r²SCAN predicts that Co₄Hf₅In (#123) has a density of states at the Fermi energy including spin-orbit interaction of 0.49 per eV per atom.
r²SCAN gives AlPt₂ (#51) a density of states at the Fermi energy including spin-orbit interaction of 0.19 per eV per atom and an atomisation energy per atom including spin-orbit effects of 5.50 eV atom⁻¹.
r²SCAN gives Fe₂Hf₃Si₃ (#63) a density of states at the Fermi energy including spin-orbit interaction of 0.43 per eV per atom and an atomisation energy per atom including spin-orbit effects of 5.86 eV atom⁻¹.
r²SCAN gives Ir₄Sc₅Zr (#123) a density of states at the Fermi energy including spin-orbit interaction of 0.54 per eV per atom and an atomisation energy per atom including spin-orbit effects of 5.99 eV atom⁻¹.
r2SCAN+rVV10 predicts that Ni2ZrTe3 (P21/m) has a density of states at the Fermi energy including spin-orbit interaction of 0.70 per eV per atom.
r²SCAN gives Rh₂Ta (#12) a density of states at the Fermi energy including spin-orbit interaction of 0.64 per eV per atom and an atomisation energy per atom including spin-orbit effects of 6.62 eV atom⁻¹.
r²SCAN predicts that Au₂CMn₄N (#164) has a density of states at the Fermi energy including spin-orbit interaction of 0.33 per eV per atom.
r²SCAN predicts that Au₃La₃Si₂ (#63) has a density of states at the Fermi energy including spin-orbit interaction of 0.50 per eV per atom.
r²SCAN gives Al₄Pd₅Pt₄ (#87) a density of states at the Fermi energy including spin-orbit interaction of 0.37 per eV per atom.
r²SCAN gives Nb₃Ni₂Ta (#42) a density of states at the Fermi energy including spin-orbit interaction of 1.10 per eV per atom and an atomisation energy per atom including spin-orbit effects of 6.14 eV atom⁻¹.
r²SCAN predicts that CoP₃W₂ (#12) has a density of states at the Fermi energy including spin-orbit interaction of 0.42 per eV per atom and an atomisation energy per atom including spin-orbit effects of 5.38 eV atom⁻¹.
r2SCAN+rVV10 predicts that Ac₂PaRb₃Te₆ (#12) has a density of states at the Fermi energy including spin-orbit interaction of 0.54 per eV per atom.